Computed values

TASK gives a neutral Nb-on-Ni antisite defect (site 3 of 3) in hexagonal Ni7Nb in P-6m2 (calculated in a cell of 24 atoms) (remark: doubtful: the average over energy may be far from the value at the Fermi level itself, and can even change the other way) a DOS near EF (about ±0.4 eV) of 0.953 states/eV per atom. r2SCAN+D3(BJ)-ATM predicts that a neutral Ga-on-Pt antisite defect (site 2 of 4) in tetragonal GaPt9Hf2 in P4/mmm (calculated in a cell of 24 atoms) has a DOS near EF (about ±0.4 eV) of 0.267 states/eV per atom. revTPSS predicts that a Si-on-Pb substitution (2-fold site) in tetragonal Pb3Au in I-42m (dopant: Si, 4.17%) has a DOS near EF (about ±0.4 eV) of 0.473 states/eV per atom. BEEF-vdW predicts that a neutral N monovacancy (site 4 of 6) in trigonal Ti2HfCr3N6 in P3m1 (calculated in a cell of 48 atoms) has a DOS near EF (about ±0.4 eV) of 0.413 states/eV per atom, a spin polarization P close to the Fermi level of 8.30 %, a total magnetic moment per cell of 30.07 μB and a largest local spin magnetic moment μ_spin of 2.592 μB. DFT (r2SCAN) gives tetragonal VTi2B2 in P4/mbm a DOS near EF (about ±0.4 eV) of 0.857 states/eV per atom. OFR2 gives a Ni-on-Ru substitution (site 1 of 4) in tetragonal ordered Ta0.75Nb0.25Ru in P4/mmm (dopant: Ni, 12.5%) a DOS near EF (about ±0.4 eV) of 0.848 states/eV per atom. r2SCAN+SOC gives a neutral Ir monovacancy in tetragonal Al3Ir4Hf in P4/mmm (calculated in a cell of 32 atoms) a DOS near EF (about ±0.4 eV) of 0.284 states/eV per atom. SCAN+rVV10 gives orthorhombic Sn5Ca3 in Cmcm a DOS near EF (about ±0.4 eV) of 0.373 states/eV per atom. DFT (LDA) gives a Cd-on-Mg substitution in orthorhombic Zr2MgN3 in Pnma (1 of 8 replaced) a DOS near EF (about ±0.4 eV) of 0.169 states/eV per atom. r2SCAN-L predicts that hexagonal WCoP2 in P6_3/mmc has a DOS near EF (about ±0.4 eV) of 0.411 states/eV per atom. DFT (LDA) predicts that monoclinic CuFe2Zr2 in C2/c has a DOS near EF (about ±0.4 eV) of 1.134 states/eV per atom. DFT-PBEsol predicts that PdPt2Ge4 in P2/m has a DOS near EF (about ±0.4 eV) of 0.334 states/eV per atom and an enthalpy of mixing ΔH_mix from the R-3m end members Pt3Ge4 and Pd3Ge4 of -0.284 meV/atom. N12 gives Sc substituting for Y (8-fold site) in Y5Ge3 in P63/mcm (1 in 20) a DOS near EF (about ±0.4 eV) of 0.680 states/eV per atom. BEEF-vdW gives orthorhombic V2MnB4 in Imm2 a DOS near EF (about ±0.4 eV) of 0.483 states/eV per atom, a spin polarization P close to the Fermi level of 15.09 % and a largest local spin magnetic moment μ_spin of 1.959 μB. hybrid DFT (HSE06) predicts that a Ge-on-Si substitution (site 4 of 6) in tetragonal Si11C in P-4m2 (1 of 44 replaced) has a DOS near EF (about ±0.4 eV) of 0.021 states/eV per atom. DFT-PBEsol gives hexagonal Hf3Zr3GeSi2 in P-62m a DOS near EF (about ±0.4 eV) of 0.660 states/eV per atom. DFT (r2SCAN) gives a Ba-on-Sr substitution (site 1 of 3) in hexagonal Au3Sr7 in P6_3mc (dopant: Ba, 7.14%) a DOS near EF (about ±0.4 eV) of 0.807 states/eV per atom. hybrid DFT (HSE06) gives a neutral Nb-on-Rh antisite in Nb2RhCo2 in P4/mbm (30-atom cell) a DOS near EF (about ±0.4 eV) of 0.447 states/eV per atom. TPSS gives In substituting for Si (next to 1 Ge, 4 Mo, 4 Si and 1 W) in WMoGeSi3 in P4mm (under +0.75% of biaxial strain in the (001) plane, 16.7% In) a DOS near EF (about ±0.4 eV) of 0.271 states/eV per atom. hybrid DFT (HSE06) gives a neutral W monovacancy (next to 2 Mo and 6 W) in cubic ordered W0.875Mo0.125 in Im-3m (calculated in a cell of 32 atoms) a DOS near EF (about ±0.4 eV) of 0.369 states/eV per atom. DFT (r2SCAN) gives Sc substituting for Hf (site 1 of 2) in Hf3ZrC4 in P4/mmm (1 in 12) a DOS near EF (about ±0.4 eV) of 0.153 states/eV per atom. hybrid DFT (HSE06) predicts that a Cd-on-Al substitution (next to 8 Al, 2 Nb, 1 Ta and 1 W) in orthorhombic Al9WNbTa in Fmm2 (1 of 27 replaced) has a DOS near EF (about ±0.4 eV) of 0.199 states/eV per atom. DFT-PBEsol predicts that tetragonal SnCuAg2 in P4/mmm has a DOS near EF (about ±0.4 eV) of 0.291 states/eV per atom. vdW-DF predicts that orthorhombic NbTa6N7 in Amm2 has a DOS near EF (about ±0.4 eV) of 0.066 states/eV per atom. DFT (r2SCAN) predicts that trigonal Nb2ZrHfN4 in P3m1 has a DOS near EF (about ±0.4 eV) of 0.258 states/eV per atom. optB86b-vdW predicts that hexagonal CuCo3 in P-6m2 has a DOS near EF (about ±0.4 eV) of 0.999 states/eV per atom, a spin polarization P close to the Fermi level of -49.20 % and a largest local spin magnetic moment μ_spin of 1.551 μB. hybrid DFT (HSE06) predicts that Hg substituting for Al in YCu2Al3 in P6/mmm (1 in 18) has a DOS near EF (about ±0.4 eV) of 0.215 states/eV per atom. vdW-DF-cx gives orthorhombic RhTiSi in Pnma a DOS near EF (about ±0.4 eV) of 0.737 states/eV per atom. DFT (r2SCAN) gives Heusler SnPd2Zr a DOS near EF (about ±0.4 eV) of 0.427 states/eV per atom. hybrid DFT (HSE06) predicts that a neutral P monovacancy (4-fold site) in tetragonal Pt7MgCa2P3 in I-4m2 (calculated in a cell of 26 atoms) has a DOS near EF (about ±0.4 eV) of 0.242 states/eV per atom. HSE12s gives As substituting for Si in SrRh2SiGe in Cmme (1 in 6) a DOS near EF (about ±0.4 eV) of 0.400 states/eV per atom. DFT (r2SCAN) gives Si substituting for C in V4Au2CN in P-3m1 (1 in 4) a DOS near EF (about ±0.4 eV) of 0.725 states/eV per atom.